Simulation summary

[rev-vdW-DF2//r²SCAN+rVV10] amorphous HfO2 with 6.7 OH per nm², reaction O-H* + SiMe2(nOct)(NMe2) → O-SiMe2(nOct)* + HNMe2 (SiMe2(nOct)(NMe2) = (dimethylamino)dimethyl(octyl)silane), 2.39 nm² cell (remark: r2SCAN+rVV10 missed its lab check on barriers; a lower path may exist; includes a rearrangement of the surface; one patch of a glass that a learned potential made): transition-state energy relative to the adsorbed state = 1.40 eV